First-principles data

Calculations on tricarbonyl(trimethylenemethane)ruthenium adsorbed on a full inhibitor layer of (dimethylamino)dimethyl(octyl)silane (bound by SiMe2(nOct)(NMe2) → SiC12H28N* + ½ H2; 1.1 per nm²), less one molecule per cell, on pristine TiN(100) (10 Pa gas pressure, 1.78 nm² cell) with transition-state theory on optB88-vdW//r2SCAN+rVV10 (remark: not checked against measurements; its electronic state is in doubt; with estimated vibrations) yield a base-10 logarithm of the equilibrium fractional coverage of the intact adsorbate at 250 °C, without reactions of -0.9.
Calculations on tricarbonyl(trimethylenemethane)ruthenium adsorbed on bare amorphous HfO2 (1.19 nm² cell, gas at 10 Pa) with transition-state theory on rev-vdW-DF2//r2SCAN+rVV10 (remark: this method missed its lab check on desorption; one patch of a glass that a learned potential made; the adsorbed molecule has a nearly broken bond) yield a base-10 logarithm of the equilibrium fractional coverage of the intact adsorbate at 250 °C, without reactions of -7.0.
With transition-state theory on rev-vdW-DF2//r2SCAN+rVV10, we obtain for MoCl5 adsorbed on a full inhibitor layer of (dimethylamino)trimethylsilane (bound by SiMe3(NMe2) + H* → SiC3H9* + C2H7N; 2.3 per nm²), less one molecule per cell, on rutile SnO₂(110) with 4.7 nm⁻² terminal OH and 4.7 nm⁻² bridging OH (10 Pa gas pressure, 1.29 nm² cell) (remark: not checked against measurements; sensitive to the slab's thickness; with estimated vibrations) a base-10 logarithm of the equilibrium fractional coverage of the intact adsorbate at 400 °C, without reactions of -5.1.
With transition-state theory on optB88-vdW//r2SCAN+rVV10, we obtain for bis(ethylcyclopentadienyl)ruthenium adsorbed on W(110) surface covered by half a monolayer of oxygen on triply coordinated sites in a (2×1) pattern (10 Pa gas pressure, 1.13 nm² cell) (remark: not checked against measurements) a base-10 logarithm of the equilibrium fractional coverage of the intact adsorbate at 250 °C, without reactions of -3.6.
With transition-state theory on r2SCAN+rVV10, we obtain for bis(cyclopentadienyl)cobalt adsorbed on a full inhibitor layer of aniline (bound by aniline → C6H6N* + ½ H2; 1.9 per nm²), less one molecule per cell, on Ru(0001) (clean surface) (10 Pa gas pressure, 1.57 nm² cell) (remark: not checked against measurements; with estimated vibrations) a base-10 logarithm of the equilibrium fractional coverage of the intact adsorbate at 250 °C, without reactions of 0.0.
Calculations on bis(ethylcyclopentadienyl)ruthenium adsorbed on a full inhibitor layer of butyl(dimethylamino)dimethylsilane (bound by SiMe2(nBu)(NMe2) → SiC8H20N* + ½ H2; 1.3 per nm²), less one molecule per cell, on bare Cu(111) (1.48 nm² cell, gas at 10 Pa) with transition-state theory on r2SCAN+rVV10 (remark: not checked against measurements; with estimated vibrations) yield a base-10 logarithm of the equilibrium fractional coverage of the intact adsorbate at 250 °C, without reactions of -4.4.
Calculations on MoCl5 adsorbed on H-passivated Ge(100)-2×1 with each dimer atom bonded to one H (10 Pa gas pressure, 1.28 nm² cell) with transition-state theory on HSE06-D3(BJ)//r2SCAN+rVV10 (remark: not checked against measurements; an electron probably moves on adsorption; its electronic state is in doubt) yield a base-10 logarithm of the equilibrium fractional coverage of the intact adsorbate at 250 °C, without reactions of -3.4.
With transition-state theory on r2SCAN+rVV10, we obtain for MoCl5 adsorbed on a full inhibitor layer of aniline (bound by aniline + OH* → C6H6N* + H2O; 3.8 per nm²), less one molecule per cell, on disordered RuO2 layer on Ru(0001), with 3.8 OH per nm² (a model of ruthenium's native oxide) (1.57 nm² cell, gas at 10 Pa) (remark: not checked against measurements; one patch of a glass that a learned potential made; with estimated vibrations) a base-10 logarithm of the equilibrium fractional coverage of the intact adsorbate at 400 °C, without reactions of -3.2.
With transition-state theory on ωB97M-V//r2SCAN+rVV10, we obtain for H2 adsorbed on amorphous Al₂O₃ (7.2 OH·nm⁻²) following chemisorption of Ru(chd)(CO)₃ as Ru(chd)(CO)₂* + CO (10 Pa gas pressure, 1.11 nm² cell) (remark: not checked against measurements; one patch of a glass that a learned potential made; the slab has a lower form) a base-10 logarithm of the equilibrium fractional coverage of the intact adsorbate at 250 °C, without reactions of -7.7.
Calculations on dicarbonyl(cyclopentadienyl)cobalt adsorbed on a full inhibitor layer of bis(dimethylamino)dimethylsilane (bound by SiMe2(NMe2)2 + H* → SiC4H12N* + C2H7N; 2.1 per nm²) on amorphous SiO2 with 4.1 OH per nm² (1.45 nm² cell, gas at 10 Pa) with transition-state theory on optB88-vdW//r2SCAN+rVV10 (remark: not checked against measurements; one patch of a glass that a learned potential made; the slab has a lower form; with estimated vibrations) yield a base-10 logarithm of the equilibrium fractional coverage of the intact adsorbate at 250 °C, without reactions of -5.9.
With transition-state theory on rev-vdW-DF2//r2SCAN+rVV10, we obtain for Hf(NO3)4 adsorbed on Co native oxide surface model: wurtzite CoO(0001), 5.7 OH/nm², all bridging (10 Pa gas pressure, 1.40 nm² cell) (remark: not checked against measurements; includes a rearrangement of the surface; the adsorbed molecule has a nearly broken bond; this method nearly closes the oxide's gap) a base-10 logarithm of the equilibrium fractional coverage of the intact adsorbate at 250 °C, without reactions of 0.0.
With transition-state theory on rev-vdW-DF2//r2SCAN+rVV10, we obtain for H2 adsorbed on Si(100)-(2×1), with one H on each dimer atom, carrying the product of Ru(chd)(CO)3 → Ru(chd)(CO)2* + CO (1.18 nm² cell, gas at 10 Pa) (remark: not checked against measurements) a base-10 logarithm of the equilibrium fractional coverage of the intact adsorbate at 250 °C, without reactions of -7.4.
Calculations on tricarbonyl(trimethylenemethane)ruthenium adsorbed on a full inhibitor layer of acetic acid (bound by AcOH → C2H3O* + O* + ½ H2; 3.9 per nm²), less one molecule per cell, on Mo(110) (clean surface) (10 Pa gas pressure, 1.54 nm² cell) with transition-state theory on rev-vdW-DF2//r2SCAN+rVV10 (remark: not checked against measurements; it binds more strongly between the inhibitors; rates may be too high at low temperature; with estimated vibrations) yield a base-10 logarithm of the equilibrium fractional coverage of the intact adsorbate at 250 °C, without reactions of -10.1.
Calculations on TiCl4 adsorbed on a full inhibitor layer of (dimethylamino)trimethylsilane (bound by SiMe3(NMe2) + H* → SiC3H9* + C2H7N; 3.4 per nm²), less one molecule per cell, on a-TiO₂ (4.1 OH/nm²) (10 Pa gas pressure, 1.46 nm² cell) with transition-state theory on r2SCAN+rVV10 (remark: not checked against measurements; it binds more strongly between the inhibitors; one patch of a glass that a learned potential made; rates may be too high at low temperature; with estimated vibrations) yield a base-10 logarithm of the equilibrium fractional coverage of the intact adsorbate at 250 °C, without reactions of -3.2.
Calculations on bis(hexafluoroacetylacetonato)copper adsorbed on a-Si₃N₄ surface bearing 4.3 NH₂ groups and 4.3 NH groups per nm² (10 Pa gas pressure, 2.33 nm² cell) with transition-state theory on r2SCAN+rVV10 (remark: not checked against measurements; a lower, reacted state exists; one patch of a glass that a learned potential made; the slab has a lower form) yield a base-10 logarithm of the equilibrium fractional coverage of the intact adsorbate at 250 °C, without reactions of -0.1.
Calculations on bis(acetylacetonato)dioxomolybdenum adsorbed on Cu₂O(100) model of the Cu native oxide, with 5.6 bridging OH sites per nm² (10 Pa gas pressure, 1.43 nm² cell) with transition-state theory on r2SCAN+rVV10 (remark: not checked against measurements; crowded by its periodic images) yield a base-10 logarithm of the equilibrium fractional coverage of the intact adsorbate at 250 °C, without reactions of -1.1.
Calculations on tetrakis(dimethylamido)hafnium adsorbed on a full inhibitor layer of butanethiol (bound by BuSH + OH* → C4H9S* + H2O; 5.5 per nm²) on hydroxylated w-ZnO(0001) with 5.6 bridging OH nm⁻² (10 Pa gas pressure, 1.44 nm² cell) with transition-state theory on rev-vdW-DF2//r2SCAN+rVV10 (remark: not checked against measurements; the polar slab has an unscreened field; with estimated vibrations) yield a base-10 logarithm of the equilibrium fractional coverage of the intact adsorbate at 250 °C, without reactions of -11.5.
Calculations on HfCl4 adsorbed on a full inhibitor layer of (dimethylamino)trimethylsilane (bound by SiMe3(NMe2) + H* → SiC3H9* + C2H7N; 3.3 per nm²), less one molecule per cell, on Si-OH/Ge-H-terminated Si₀.₅Ge₀.₅(100), every dimer having OH on its Si and H on its Ge, on alternate sides of the row (10 Pa gas pressure, 1.22 nm² cell) with transition-state theory on r2SCAN+rVV10 (remark: not checked against measurements; one random arrangement of the alloy; with estimated vibrations) yield a base-10 logarithm of the equilibrium fractional coverage of the intact adsorbate at 250 °C, without reactions of -3.2.
Calculations on tetrakis(dimethylamido)hafnium adsorbed on a full inhibitor layer of butylphosphonic acid (bound by BuPO3H2 + OH* → PC4H10O3* + H2O; 1.4 per nm²), less one molecule per cell, on amorphous WO₃ with an OH density of 4.1 nm⁻², as a model of native W oxide (10 Pa gas pressure, 1.46 nm² cell) with transition-state theory on rev-vdW-DF2//r2SCAN+rVV10 (remark: not checked against measurements; one patch of a glass that a learned potential made; with estimated vibrations) yield a base-10 logarithm of the equilibrium fractional coverage of the intact adsorbate at 250 °C, without reactions of -8.7.
Calculations on HfCl4 adsorbed on a full inhibitor layer of trimethoxy(propyl)silane (bound by Si(nPr)(OMe)3 → SiC6H15O3* + ½ H2; 1.4 per nm²), less one molecule per cell, on bare Co(0001) (1.47 nm² cell, gas at 10 Pa) with transition-state theory on r2SCAN+rVV10 (remark: not checked against measurements; the inhibitors move aside, over an unknown barrier; with estimated vibrations) yield a base-10 logarithm of the equilibrium fractional coverage of the intact adsorbate at 250 °C, without reactions of 0.0.